Computed values

crystal & space group & system & method & remark & result \\
\hline
indium zinc oxide (amorphous, 1 In per 1 Zn) & - & O atom (neighbours Zn at 1.96 Å (which has 4 O), In at 2.11 Å (5 O), In at 2.17 Å (4 O), In at 2.37 Å (6 O); 2.52 Å from the defect) at an O vacancy (charge +2; the missing O was bonded to 4 In; nearest metals In at 2.2 Å, In at 2.3 Å, In at 2.4 Å, In at 2.8 Å and Zn at 3.2 Å) & r²SCAN ΔSCF & not checked against measurements; a learned potential made the glass; without the cell's charged background, about 0.2 eV higher per unit of positive charge & core-level O 1s binding-energy shift (relative to its element's mean in the defect-free film) 0.94 eV \\
wurtzite aluminium nitride & P6$_3$mc & yttrium replacing aluminum neighboring oxygen replacing nitrogen (YAl–ON), charge +1, atom: O with 3 Al at 1.89 to 1.92 Å and 1 Y at 2.19 Å, part of the defect & HSE06 ΔSCF on r²SCAN geometries & such values missed their lab check & core-level O 1s binding-energy shift (relative to O on N's site at charge +1) -0.37 eV \\
α-cristobalite SiO2(101) with 4.9 single silanols per nm² & - & O atom (in CHFeO2; bonded to C and Fe; accepting an H bond from O; one of 2 alike) of the adsorbed product of the step O-Fe(C5H5)* + HCOOH → O-Fe(O2CH)* + CpH (earlier: FeCp2 binds at O-H and loses Cp as CpH), coverage 0.61 per nm² & HSE06 ΔSCF on r²SCAN+rVV10 geometries & not checked against measurements; the product may have lower forms; less sure, as electrons probably drifted into a level that the hole pulls down & core-level O 1s binding-energy shift (relative to O bonded to C in gaseous HCOOH) -0.86 eV \\
amorphous mixed oxide of indium, gallium and zinc in the atomic proportions 1:1:2 & - & O atom (of a hydroxyl; neighbours Zn at 2.04 Å (which has 5 O), Ga at 2.10 Å (5 O), Zn at 2.15 Å (5 O); H at 0.973 Å; 0.97 Å from the defect) at interstitial H (charge -1; as a hydroxyl; nearest metals Zn at 2.5 Å, Ga at 2.5 Å, Zn at 2.6 Å, Ga at 2.7 Å and Zn at 2.8 Å) & HSE06 ΔSCF on r²SCAN geometries & a learned potential made the glass; metals trap two of the electrons, and in HSE06 such forms are almost never as stable as charge +1; includes a lasting rearrangement of the glass; without the cell's charged background, about 0.2 eV higher per unit of positive charge & core-level O 1s binding-energy shift (relative to its element's mean in the defect-free film) 0.59 eV \\
amorphous Al2O3 on amorphous InGa3Zn2O8 & - & O atom (bonded to 2 Ga at 1.82 to 2.10 Å, 1 Zn at 2.01 Å and 1 In at 2.24 Å; 4.6 Å from the defect's centre; 4.6 Å into the amorphous InGa3Zn2O8 from the interface) at an O vacancy (charge +2; 6.5 Å into the amorphous InGa3Zn2O8 from the interface) in a stack & HSE06 ΔSCF & atoms' shifts narrowly missed their lab check; one small model of the interface; includes a wider rearrangement of the stack; atoms move off their sites & core-level O 1s binding-energy shift (relative to the same atom without the defect) 0.86 eV \\
amorphous mixed oxide of indium, gallium and zinc in the atomic proportions 2:1:2 & - & O atom (of a hydroxyl; neighbours Zn at 1.92 Å (which has 4 O), In at 2.46 Å (4 O), In at 2.59 Å (6 O); H at 0.992 Å; 0.99 Å from the defect) at interstitial H (charge -1; as a hydroxyl; nearest metals Zn at 2.5 Å, In at 2.8 Å, In at 3.0 Å, In at 3.1 Å and Zn at 3.2 Å) & HSE06 ΔSCF on r²SCAN geometries & a learned potential made the glass; metals trap two of the electrons, and in HSE06 such forms are almost never as stable as charge +1; without the cell's charged background, about 0.2 eV higher per unit of positive charge & core-level O 1s binding-energy shift (relative to its element's mean in the defect-free film) 0.35 eV \\
indium gallium oxide (amorphous, 1 In per 5 Ga) & - & O atom (neighbours Ga at 1.88 Å (which has 4 O), Ga at 1.90 Å (4 O), Ga at 1.93 Å (4 O); 3.81 Å from the defect) at an O vacancy (charge +2; the missing O was bonded to 3 Ga; nearest metals Ga at 1.7 Å, Ga at 2.1 Å, Ga at 2.2 Å, Ga at 2.5 Å and Ga at 3.3 Å) & LAK ΔSCF on r²SCAN geometries & not checked against measurements; a learned potential made the glass; without the cell's charged background, about 0.2 eV higher per unit of positive charge & core-level O 1s binding-energy shift (relative to its element's mean in the defect-free film) 0.80 eV \\
pristine hexagonal La$_2$O$_3$(0001) & - & O atom (bonded to H and C, and to La of the surface) of intact adsorbed acetic acid, adsorption density 0.83 nm⁻² & HSE06 ΔSCF on r²SCAN+rVV10 geometries & its lab check passed, but had no case like this; the substrate's O line converged slowly; at best metastable, as a reacted form is lower; a little less sure, as it converged slowly & core-level O 1s binding-energy shift (relative to the substrate's own line) 3.90 eV \\
zircon-type hafnium(IV) silicate & - & interstitial hydrogen neighboring boron replacing silicon (H$_{\mathrm{i}}$–B$_{\mathrm{Si}}$), charge 0, atom: O with 1 H at 0.97 Å, 2 Hf at 2.10 to 2.21 Å and 1 B at 2.26 Å, 1.0 Å from the defect & HSE06 ΔSCF on r²SCAN geometries & such values missed their lab check & core-level O 1s binding-energy shift (relative to the perfect crystal) 0.38 eV \\
gallium zinc oxide (amorphous, 2 Ga per 1 Zn) & - & O atom (neighbours Ga at 1.83 Å (which has 4 O), Ga at 1.87 Å (5 O), Zn at 1.98 Å (4 O)), defect-free, melt-quenched sample 3 & r²SCAN ΔSCF & not checked against measurements; a learned potential made the glass & core-level O 1s binding-energy shift (relative to its element's mean in the defect-free film) 0.07 eV \\
indium gallium oxide (amorphous, 3 In per 1 Ga) & - & O atom (neighbours In at 2.10 Å (which has 5 O), In at 2.13 Å (4 O), In at 2.19 Å (6 O), In at 2.27 Å (7 O); 2.68 Å from the defect) at an O vacancy holding one H (charge +1; as H on metal; the missing O was bonded to 4 In; nearest metals In at 1.9 Å, In at 2.3 Å, In at 2.6 Å, In at 2.8 Å and In at 3.3 Å) & r²SCAN ΔSCF & not checked against measurements; a learned potential made the glass; without the cell's charged background, about 0.2 eV higher per unit of positive charge & core-level O 1s binding-energy shift (relative to its element's mean in the defect-free film) 0.51 eV \\
amorphous In-Ga-Zn oxide (In:Ga:Zn = 5:1:3) & - & O atom (of a hydroxyl; neighbours Ga at 1.87 Å (which has 4 O), In at 2.18 Å (5 O); H at 0.990 Å; 0.99 Å from the defect) at interstitial H (charge +1; as a hydroxyl; nearest metals In at 2.5 Å, Ga at 2.5 Å, Zn at 2.9 Å, In at 2.9 Å and In at 3.1 Å) & HSE06 ΔSCF on r²SCAN geometries & a learned potential made the glass; includes a lasting rearrangement of the glass; without the cell's charged background, about 0.2 eV higher per unit of positive charge & core-level O 1s binding-energy shift (relative to its element's mean in the defect-free film) 1.76 eV \\